Computed values

- TiSn3SSe7 [Pm], Te substituting for Se (site 3 of 7), 1 in 14: rVV10 density of states within about 0.4 eV of the Fermi energy 0.398 states/eV per atom